Computed values

With DFT (r2SCAN), we obtain for Hf$_4$PtGa$_3$ (Pmm2) a spectral extent of optical hyperbolicity of 0.00 eV and a mean imaginary part of the interband dielectric function from 800 to 2500 nm of 42. With DFT (r2SCAN), we obtain for Mg$_3$Zn$_2$Sn (P4/mmm) a spectral extent of optical hyperbolicity of 0.00 eV and a mean imaginary part of the interband dielectric function from 800 to 2500 nm of 45. Calculations on Y$_2$Al$_3$ (Immm) with DFT (r2SCAN) yield a spectral extent of optical hyperbolicity of 0.00 eV and a mean imaginary part of the interband dielectric function from 800 to 2500 nm of 23. Calculations on Ni$_6$SbTe$_2$ (I4mm) with DFT (r2SCAN) yield a spectral extent of optical hyperbolicity of 0.00 eV and a mean imaginary part of the interband dielectric function from 800 to 2500 nm of 43.